First-principles data

* SrAu$_{3}$Sn$_{3}$ (#59), neutral Au vacancy (7-fold site), periodic cell with 28 atoms: DFT-r2SCAN density of states within about 0.4 eV of the Fermi level 0.331 states/eV per atom
* In$_{5}$GaP$_{5}$As (#156), neutral Ga vacancy, periodic cell with 48 atoms: r²SCAN0 (remark: doubtful: the moment doesn't fit the electron count, so bands are partly filled on this k-mesh) calculated widest gap near the Fermi level 1.034 eV, calculated gap between filled and empty levels 0.000 eV, net spin moment of the cell 2 μB, largest spin moment on one atom 0.309 μB
* TiW$_{2}$Mn (#129): DFT-HSE06 density of states within about 0.4 eV of the Fermi level 0.435 states/eV per atom
* PtPd3In4 (R3), neutral Pt vacancy, 32-atom cell: DFT-HSE06 (remark: doubtful) density of states within about 0.4 eV of the Fermi level 0.244 states/eV per atom